Crystal, Symmetry, Method, Result, measured
pyrochlore Bi2Sn2O7, Fd-3m, HSE06, calculated min. direct gap 4.21 eV; calculated E_gap with SO coupling 3.36 eV; calculated minimum direct band gap with spin-orbit coupling 3.68 eV, "Bi2Sn2O7 (phase not stated): optical gap 2.79 eV (powder, direct-transition Tauc plot, UV-vis diffuse reflectance)"
KGaBr6, P1, HSE06, calculated band gap 3.33 eV, -
Mg14MnFeO16, P4/mmm, r2SCAN+U, E_hull 13 meV atom⁻¹; calculated density 3.87 g cm⁻³, -
ScHfIn₂, Cmmm, r²SCAN, mean Sc Bader volume 13.4 Å3; mean Hf Bader volume 19.5 Å3; mean In Bader volume 27.0 Å3, -